Computed values

GGA-PBEsol predicts that the AlIn₂P₃ (010) surface (space group Cc) (film 12.2 angstroms in thickness) has a conduction band minimum below the vacuum level of 4.24 eV.
GGA-PBEsol predicts that the ordered Ga₀.₇₅Al₀.₂₅P₀.₅As₀.₅ (112̄0) surface (space group R3m) (film 3.9 angstroms in thickness) has a conduction band minimum below the vacuum level of 3.81 eV.
HSE06@PBE predicts that the CsI₃ (001) surface (space group Pnma) (film 10.1 angstroms in thickness) has a conduction band minimum below the vacuum level of 3.78 eV.
GGA-PBEsol predicts that the (010) surface of Pb2ZrTiO6 (space group Amm2) (8.0 Å film) has a conduction band minimum below the vacuum level of 2.76 eV.